{"compound": "orthorhombic Ni2FeS3", "space_group": "Pmmn, No. 59", "method": "r²SCAN", "mass per unit volume [g cm⁻³]": 4.26, "energy relative to the most stable decomposition products [meV atom⁻¹]": 70, "crystal binding energy relative to isolated atoms [eV atom⁻¹]": 4.24, "DOS(EF) [per eV per atom]": 0.59}
{"compound": "tetragonal Y4BiMgSe4", "space_group": "I4/m, No. 87", "method": "r2SCAN+rVV10", "mass per unit volume [g cm⁻³]": 6.08, "energy relative to the most stable decomposition products [meV atom⁻¹]": 76, "crystal binding energy relative to isolated atoms [eV atom⁻¹]": 4.95, "DOS(EF) [per eV per atom]": 0.33}
{"compound": "tetragonal CaIn5Pb2", "space_group": "P4/mmm, No. 123", "method": "PBEsol", "mass per unit volume [g cm⁻³]": 8.00, "energy relative to the most stable decomposition products [meV atom⁻¹]": 33, "DOS(EF) [per eV per atom]": 0.48}
{"compound": "Li6Al5NbO12", "space_group": "R3m", "method": "r²SCAN", "mass per unit volume [g cm⁻³]": 3.86, "crystal binding energy relative to isolated atoms [eV atom⁻¹]": 5.73}
{"compound": "orthorhombic Cu3O2", "space_group": "Cmmm, No. 65", "method": "r2SCAN+U", "mass per unit volume [g cm⁻³]": 4.74, "energy relative to the most stable decomposition products [meV atom⁻¹]": 55}
{"compound": "Sr2ScIrAsO3", "space_group": "P4/nmm", "method": "r²SCAN", "mass per unit volume [g cm⁻³]": 6.83, "energy relative to the most stable decomposition products [meV atom⁻¹]": -25, "crystal binding energy relative to isolated atoms [eV atom⁻¹]": 5.85, "DOS(EF) [per eV per atom]": 0.15}
{"compound": "La3Al2I4", "space_group": "P21/m", "method": "r²SCAN", "mass per unit volume [g cm⁻³]": 4.76, "energy relative to the most stable decomposition products [meV atom⁻¹]": 10, "crystal binding energy relative to isolated atoms [eV atom⁻¹]": 3.98, "DOS(EF) [per eV per atom]": 0.27}
{"compound": "trigonal HgBr2", "space_group": "P-3m1, No. 164", "method": "r2SCAN+rVV10", "mass per unit volume [g cm⁻³]": 6.80, "energy relative to the most stable decomposition products [meV atom⁻¹]": 19, "crystal binding energy relative to isolated atoms [eV atom⁻¹]": 1.76, "observed": "HgBr2 (Cmc21): cohesive energy = 1.57 eV per atom (heats of formation); HgBr2 (rhombic, Cmc21): density = 6.109 g/cm³ (298 K)"}
{"compound": "rhombohedral Bi2SnTe4", "space_group": "R-3m, No. 166", "method": "r2SCAN+rVV10", "mass per unit volume [g cm⁻³]": 7.29, "energy relative to the most stable decomposition products [meV atom⁻¹]": 0, "crystal binding energy relative to isolated atoms [eV atom⁻¹]": 2.93, "observed": "density = 7.49 g/cm³ (trigonal, calculated from lattice parameters)"}
{"compound": "InS", "space_group": "I4/mcm", "method": "r²SCAN", "mass per unit volume [g cm⁻³]": 4.76, "crystal binding energy relative to isolated atoms [eV atom⁻¹]": 3.25, "observed": "InS (Pnnm): density = 5.18 g/cm³"}
{"compound": "orthorhombic AgNiVO4", "space_group": "Pnma, No. 62", "method": "r2SCAN+U", "mass per unit volume [g cm⁻³]": 5.71, "energy relative to the most stable decomposition products [meV atom⁻¹]": 29}
{"compound": "orthorhombic HgGa2O4", "space_group": "Pnma, No. 62", "method": "r²SCAN", "mass per unit volume [g cm⁻³]": 8.10, "energy relative to the most stable decomposition products [meV atom⁻¹]": 31, "crystal binding energy relative to isolated atoms [eV atom⁻¹]": 4.08}